DFT results

| Crystal | Case | Functional | Remark | B-H distance in the transition state (breaking bond) [Å] | Magnitude of the transition state's imaginary frequency (rigid slab) [cm-1] | Net Bader charge on the adsorbate in the transition state [e] | Zero-point correction to the forward barrier [eV] |
|---|---|---|---|---|---|---|---|
| H scission step BH2OC(CH3)(CHC(CH3)(O))* → BHOC(CH3)(CHC(CH3)(O))* + H* on the (321) facet of Mo | - | rev-vdW-DF2 | - | 1.76 | 375 | -1.80 | -0.08 |
| BHF* → BF* + H* on Ir(111) | - | rev-vdW-DF2 | the saddle is mainly another motion than the bond's breaking | 1.22 | 78 | 0.16 | -0.01 |
| BH3(a) → BH2(a) + H(a) on the Ru(0001) surface with a preadsorbed chlorine density of 5.9 atoms/nm² | supercell area of 1.02 nm² | rev-vdW-DF2 | - | 2.47 | 216 | -0.23 | -0.10 |